Simulation summary

Sc2Ge3Cl in Cmcm | r²SCAN+rVV10 | ρ: 5.14 g/cm3 | signed distance to the hull of all other phases (positive above): 60 meV per atom | cohesive energy Ec: 4.66 eV per atom | density of states at the Fermi energy: 0.25 per eV per atom
rhombohedral Zn8In3Ga5O20 in #160 | r2SCAN | magnetic moment per atom: 0.00 μB/atom
wurtzite AlN in P63mc | G0W0 from r²SCAN | quasi-particle gap from single-shot GW: 6.37 eV; vs measured: band gap 6.02 eV
triclinic Cu16B16PoSe16S15 in #1 | r²SCANh | formation energy: -0.31 eV per atom
cubic Sr3LaAsSe3 in #217 | r²SCAN+rVV10 | bulk modulus K: 51 GPa
MoReOsC in P3m1 | r2SCAN | magnetic moment per atom: 0.00 μB/atom
CaNiSi in P21/c | r2SCAN | magnetic moment per atom: 0.00 μB/atom
Ba4Cu3O6(SeO3) in R3m | r²SCAN+U | bulk modulus K: 96 GPa